Calculated properties

Q: What does the RPA on the spins' coupling (on r2SCAN+U's orbitals) give for Cu1 La2 O12 Se4 (P2₁/c, #14) (remark: too small to rank the orders)?
A: The FM stabilisation energy in the random-phase approximation (RPA) is 0.0 meV per magnetic atom.

Task: estimate the the RPA on the spins' coupling (on r2SCAN+U's orbitals) result for Li6 Mn2 N2 O1 S1 (P4mm, #99).
Answer: FM stabilisation energy in the random-phase approximation (RPA) -914 meV per magnetic atom

Q: What does the RPA on the spins' coupling (on r2SCAN+U's orbitals) give for B1 Cr3 O6 (Pnma, #62)?
A: The FM stabilisation energy in the random-phase approximation (RPA) is -25 meV per magnetic atom.

Task: estimate the the RPA on the spins' coupling (on r2SCAN+U's orbitals) result for Al2Mo4O9 (P-3).
Answer: FM stabilisation energy in the random-phase approximation (RPA) -680 meV per magnetic atom

Q: What does the RPA on the spins' coupling (on r2SCAN+U's orbitals) give for Cu₈Fe₂O₇ (copper iron oxide) (C2, #5)?
A: The FM stabilisation energy in the random-phase approximation (RPA) is -248 meV per magnetic atom.

Task: estimate the the RPA on the spins' coupling (on r2SCAN+U's orbitals) result for SrMgFe₄O₈ (strontium magnesium iron oxide) (P-31m, #162).
Answer: FM stabilisation energy in the random-phase approximation (RPA) -342 meV per magnetic atom

Q: What does the RPA on the spins' coupling (on r2SCAN+U's orbitals) give for CrVO₅ (chromium vanadium oxide) (P4/n, #85)?
A: The FM stabilisation energy in the random-phase approximation (RPA) is -30 meV per magnetic atom.

Q: What does the RPA on the spins' coupling (on r2SCAN+U's orbitals) give for RbMn2AsTe (I4mm)?
A: The FM stabilisation energy in the random-phase approximation (RPA) is -287 meV per magnetic atom and the single-anion-mediated magnetic coupling from the RPA is -71.7 meV.

Q: What does the RPA on the spins' coupling (on r2SCAN+U's orbitals) give for BiRuO₄ (bismuth ruthenium oxide) (P1, #1)?
A: The FM stabilisation energy in the random-phase approximation (RPA) is -369 meV per magnetic atom.

Q: What does the RPA on the spins' coupling (on r2SCAN+U's orbitals) give for Al₃CrO₆ (aluminum chromium oxide) (R3, #146) (remark: too small to rank the orders)?
A: The FM stabilisation energy in the random-phase approximation (RPA) is -2 meV per magnetic atom.

Task: estimate the the RPA on the spins' coupling (on r2SCAN+U's orbitals) result for FeWBr3Cl3 (Pmma).
Answer: FM stabilisation energy in the random-phase approximation (RPA) -274 meV per magnetic atom

Task: estimate the the RPA on the spins' coupling (on r2SCAN+U's orbitals) result for Br2 Cl4 O1 Tc2 (C2/m, #12).
Answer: FM stabilisation energy in the random-phase approximation (RPA) -351 meV per magnetic atom

Task: estimate the the RPA on the spins' coupling (on r2SCAN+U's orbitals) result for Sr3Co2O5Br2 (C2).
Answer: FM stabilisation energy in the random-phase approximation (RPA) -156 meV per magnetic atom

Q: What does the RPA on the spins' coupling (on r2SCAN+U's orbitals) give for LuCr₂Mo₅O₁₂ (lutetium chromium molybdenum oxide) (R3, #146)?
A: The FM stabilisation energy in the random-phase approximation (RPA) is -283 meV per magnetic atom.

Q: What does the RPA on the spins' coupling (on r2SCAN+U's orbitals) give for La₂Tc₃O₉ (lanthanum technetium oxide) (P-3c1, #165)?
A: The FM stabilisation energy in the random-phase approximation (RPA) is -322 meV per magnetic atom and the single-anion-mediated magnetic coupling from the RPA is -53.6 meV.

Task: estimate the the RPA on the spins' coupling (on r2SCAN+U's orbitals) result for KCuNiF₆ (potassium copper nickel fluoride) (P4/nmm, #129).
Answer: FM stabilisation energy in the random-phase approximation (RPA) -225 meV per magnetic atom

Task: estimate the the RPA on the spins' coupling (on r2SCAN+U's orbitals) result for BeMnO₃ (beryllium manganese oxide) (R-3, #148).
Answer: FM stabilisation energy in the random-phase approximation (RPA) -27 meV per magnetic atom

Q: What does the RPA on the spins' coupling (on r2SCAN+U's orbitals) give for CsNiO2 (Fd-3m)?
A: The FM stabilisation energy in the random-phase approximation (RPA) is -457 meV per magnetic atom and the single-anion-mediated magnetic coupling from the RPA is -114.3 meV.

Q: What does the RPA on the spins' coupling (on r2SCAN+U's orbitals) give for As2 Mn5 Te2 (P-4m2, #115)?
A: The FM stabilisation energy in the random-phase approximation (RPA) is -344 meV per magnetic atom.

Task: estimate the the RPA on the spins' coupling (on r2SCAN+U's orbitals) result for FeF3 (P63/m).
Answer: FM stabilisation energy in the random-phase approximation (RPA) -60 meV per magnetic atom and single-anion-mediated magnetic coupling from the RPA -15.0 meV

Q: What does the RPA on the spins' coupling (on r2SCAN+U's orbitals) give for Ba1 Mo2 O16 P4 (P2₁/c, #14) (remark: too small to rank the orders)?
A: The FM stabilisation energy in the random-phase approximation (RPA) is -1 meV per magnetic atom.

Q: What does the RPA on the spins' coupling (on r2SCAN+U's orbitals) give for Cr1 O5 Si2 (C2/m, #12)?
A: The FM stabilisation energy in the random-phase approximation (RPA) is -156 meV per magnetic atom.

Task: estimate the the RPA on the spins' coupling (on r2SCAN+U's orbitals) result for Ni(OH)F (R3m) (remark: too small to rank the orders).
Answer: FM stabilisation energy in the random-phase approximation (RPA) 0.0 meV per magnetic atom

Q: What does the RPA on the spins' coupling (on r2SCAN+U's orbitals) give for P1 S3 V1 (Pnnm, #58)?
A: The FM stabilisation energy in the random-phase approximation (RPA) is -99 meV per magnetic atom.